Simulation summary

When a Ga atom (neighbours O at 1.81, 1.82, 1.84 and 1.92 Å; nearest metal Ga at 2.91 Å; 2.51 Å from the defect) at interstitial H (charge +1; as a hydroxyl; nearest metals Ga at 2.5 Å, In at 2.6 Å, Ga at 2.7 Å, Ga at 2.8 Å and In at 3.2 Å) in amorphous In-Ga oxide (In:Ga = 1:2) is calculated with LAK ΔSCF on r²SCAN geometries (remark: not checked against measurements; a learned potential made the glass; without the cell's charged background, about 0.2 eV higher per unit of positive charge), the core-level Ga 2p binding-energy shift (relative to its element's mean in the defect-free film) is 0.37 eV.
We ran HSE06 ΔSCF on a Ga atom (bonded to 3 N at 1.95 to 2.00 Å; 1.9 Å from the defect's centre; 3.5 Å into the GaN from the interface at the Ga face (0001) of GaN) at an N vacancy (charge 0; spin moment 1 μB; 4.2 Å into the GaN from the interface at the Ga face (0001) of GaN) in a stack of pseudomorphic Al0.25Ga0.75N on GaN(0001) (remark: atoms' shifts narrowly missed their lab check; one small model of the interface; the alloy is an ordered stand-in; the mean of any spin-split line) and found that its core-level Ga 2p binding-energy shift (relative to the same atom without the defect) is -0.23 eV.
When a Ga atom (neighbours O at 1.85, 1.85 and 1.92 Å; H at 1.54 Å; nearest metal In at 3.04 Å; 1.54 Å from the defect) at interstitial H (charge -1; as H on metal; nearest metals Ga at 1.5 Å, Ga at 2.6 Å, Ga at 2.9 Å, In at 2.9 Å and Ga at 3.0 Å) in a-InGaO (In:Ga = 1:1) is calculated with HSE06 ΔSCF on r²SCAN geometries (remark: not checked against measurements; a learned potential made the glass; usually not the lowest form at this charge; includes a lasting rearrangement of the glass; without the cell's charged background, about 0.2 eV higher per unit of positive charge), the core-level Ga 2p binding-energy shift (relative to its element's mean in the defect-free film) is -0.45 eV.
We ran HSE06 ΔSCF on r²SCAN geometries on a Ga atom (with a share of the trapped electrons; neighbours O at 1.90, 2.07 and 2.23 Å; nearest metal Ga at 2.99 Å; 1.5 Å from the defect) at an O vacancy (charge 0; the missing O was bonded to 3 Ga; nearest metals Ga at 1.5 Å, Ga at 2.0 Å, Ga at 2.1 Å, In at 3.5 Å and Ga at 3.7 Å) in a-InGaO (In:Ga = 1:5) (remark: not checked against measurements; a learned potential made the glass) and found that its core-level Ga 2p binding-energy shift (relative to its element's mean in the defect-free film) is -0.76 eV.
When a Ga atom (neighbours O at 1.81, 1.89 and 1.90 Å; H at 1.62 Å; nearest metal Zn at 3.05 Å; 1.62 Å from the defect) at an O vacancy holding one H (charge +1; as H on metal; the missing O was bonded to 2 Ga and 1 Zn; nearest metals Ga at 1.8 Å, Zn at 2.1 Å, Ga at 2.8 Å, Zn at 2.9 Å and Ga at 3.2 Å) in a-GaZnO (Ga:Zn = 1:1) is calculated with r²SCAN ΔSCF (remark: not checked against measurements; a learned potential made the glass; without the cell's charged background, about 0.2 eV higher per unit of positive charge), the core-level Ga 2p binding-energy shift (relative to its element's mean in the defect-free film) is 0.37 eV.
When a Ga atom (neighbours O at 1.82, 1.84, 1.88 and 1.88 Å; nearest metal In at 3.26 Å; 2.66 Å from the defect) at interstitial H (charge +1; as a hydroxyl; nearest metals Ga at 2.3 Å, Zn at 2.5 Å, Ga at 2.7 Å, In at 2.7 Å and Ga at 3.0 Å) in amorphous In-Ga-Zn oxide (In:Ga:Zn = 3:2:1) is calculated with HSE06 ΔSCF on r²SCAN geometries (remark: not checked against measurements; a learned potential made the glass; without the cell's charged background, about 0.2 eV higher per unit of positive charge), the core-level Ga 2p binding-energy shift (relative to its element's mean in the defect-free film) is 0.12 eV.